## BaGeO₃(001) with a SrHg(100) overlayer
r²SCAN+rVV10 with HSE06 band edges results
remark: this method failed a lab check: a barrier's change between two metals on one substrate
electron barrier: 1.51 eV
hole barrier: 3.99 eV

## Ba₂ZnAs₂(010) with a Pd(110) overlayer
r²SCAN+rVV10 with HSE06 band edges results
remark: this method failed a lab check: a barrier's change between two metals on one substrate
electron barrier: 0.419 eV
hole barrier: 0.697 eV

## a-B₂O₃/4H-SiC
r²SCAN with hybrid band edges results
remark: a learned potential made the glass; this method failed a lab check: barrier for electrons
electron barrier: 3.64 eV

## Fm-3m Ag(111) on R-3m TlErS2(0001)
r²SCAN+rVV10 with HSE06 band edges results
remark: this method failed a lab check: a barrier's change between two metals on one substrate; 4f levels left out
electron barrier: 1.04 eV
hole barrier: 0.769 eV

## monoclinic ZrO₂(11-1) with a Ti₅Si₄(001) overlayer
r²SCAN+rVV10 with HSE06 band edges results
remark: this method failed a lab check: a barrier's change between two metals on one substrate
electron barrier: 1.06 eV
hole barrier: 4.14 eV

## SiS₂(100) with a Zr(0001) overlayer
r²SCAN+rVV10 with HSE06 band edges results
remark: this method failed a lab check: a barrier's change between two metals on one substrate
electron barrier: 2.21 eV
hole barrier: 1.67 eV

## AlWO₄(20-1) with a Na(110) overlayer
r²SCAN+rVV10 with HSE06 band edges results
remark: this method failed a lab check: a barrier's change between two metals on one substrate
electron barrier: 0.343 eV
hole barrier: 1.99 eV

## monolayer α-In2Se3 (tetrahedral In down) on W(110)
r²SCAN+rVV10 with HSE06 band edges results
remark: the sheet didn't stay whole; this method failed a lab check: a barrier's change between two contacts, against spectra
electron barrier: 0.502 eV
hole barrier: 1.04 eV